NbVPt8 (Cmmm, No. 65), on the lattice of NbVAu8 by DFT-HSE06 → calculated VBM–CBM gap 0.00 eV
CsCl-type NiMn, +4.5% uniaxial strain along [001], other dimensions held by PBEsol+DMFT → calculated VBM–CBM gap 0.00 eV [experiment: unstrained NiMn (L1_0, P4/mmm): band gap = 0 eV (a metal, no gap)]